First-principles data

Formula  Symmetry  Theory  Result  experimental value
tetragonal Ti-Ir-Al compound TiIr₄Al₅  P4/mmm, No. 123  DFT (r2SCAN)  bulk modulus K 198 GPa  -
tetragonal ordered TiTa₀.₅Nb₀.₅  P4/mmm, No. 123  DFT (r2SCAN)  density of states at the Fermi level with spin-orbit coupling 1.21 per eV per atom; cohesive energy Ec including the spin-orbit interaction 5.70 eV/atom  -
BiCoO(AsO4)  P-1  r2SCAN+U  elastic shear modulus 31.7 GPa; Young's modulus of elasticity 82.6 GPa; Poisson's ratio 0.30; density 6.56 g/cc; bulk modulus (K) 66.4 GPa; elastic anisotropy index Aᵁ 2.8  -
rhombohedral Hf-Ru-Al compound Hf₃Ru₄Al  R3̄m, No. 166  DFT (r2SCAN)  bulk modulus K 213 GPa  -
tetragonal Sc-Mn-In compound Sc₂MnIn  P4/mmm, No. 123  DFT (r2SCAN)  wavelength of the reflectance dip 460 nm; reflectance R(λ_dip) 42 %  -
tetragonal BaAtF  P4/nmm, No. 129  r2SCAN+rVV10  mean Ba Bader volume 25.7 Å³; mean At Bader volume 50.0 Å³; mean F Bader volume 14.8 Å³  -
tetragonal Y-Ga-Al compound Y₅GaAl₂  I4/mcm, No. 140  DFT (r2SCAN)  calculated bandgap energy 0.00 eV  -
cubic thallium platinum chloride (Tl₂PtCl₆)  Fm3̄m, No. 225  r2SCAN+rVV10  electron DOS mass mde 1.3 m_e; Nc at room temperature 3.7e+19 cm⁻³; CB1–CB2 separation 0.93 eV; mh* 1.6 m_e; density of states effective mass of holes 15 m_e; effective valence band density of states (300 K) 1.5e+21 cm⁻³  -
hexagonal Nb-Co-Ga compound Nb₆CoGa₂  P6̄2m, No. 189  DFT (r2SCAN)  reflectivity (450 nm) 53 %; reflectivity (550 nm) 57 %; reflectivity (633 nm) 57 %; reflectivity (650 nm) 58 %  -
Al2SiTe  I-42d  r2SCAN+rVV10  elastic shear modulus 32.7 GPa; Young's modulus of elasticity 83.0 GPa; Poisson's ratio 0.27; density 3.32 g/cc; bulk modulus (K) 59.8 GPa; elastic anisotropy index Aᵁ 0.43  -
monoclinic Mg-Au-Zn compound Mg₅Au₄Zn₂  C2/m, No. 12  DFT (r2SCAN)  bare intraband plasma frequency ħω_p 6.31 eV; lowest unscreened intraband plasma energy over electric-field directions 5.55 eV; lowest bulk plasmon energy 10.83 eV; −ε1/ε2 at 633 nm 0.75; solar absorptance at zero transmittance 24 %; daylight transmission at 10 nm thickness 20 %  -
SnSiSe3  P-31m  r2SCAN+rVV10  density of states at the Fermi level with spin-orbit coupling 0.38 per eV per atom  -
triclinic copper titanium sulfide (Cu₂Ti₅S₁₀)  P1̄, No. 2  DFT (r2SCAN)  worst-axis ρ0λ 58.1 ×10⁻¹⁶ Ω m²  -
Cu2O  I41/amd  hybrid DFT (HSE06)  calculated direct gap Eg^dir 1.48 eV; calculated band gap with SOC 1.37 eV  Cu2O (Pn-3m): band gap = 2.1 eV (direct), band gap = 2.17 eV (300 K, direct)
tetragonal Ru-Rh-Ga compound RuRh₄Ga₅  P4/mmm, No. 123  DFT (r2SCAN)  bulk modulus K 213 GPa  -
rhombohedral potassium yttrium niobium chloride (K₂YNb₆Cl₁₈)  R3̄, No. 148  hybrid DFT (HSE06)  max. abs. magnetic moment per Nb atom (within atomic spheres) 0.11 Bohr magnetons  -